At the DFT-r2SCAN level, the hafnium zirconium nitride Hf3Zr2N4 in C2/m shows a ΔEf of -1.73 eV atom⁻¹.
At the DFT-r2SCAN level, the cesium palladium sulfide CsPd6S2 in P-3 shows a ΔEf of -0.34 eV atom⁻¹.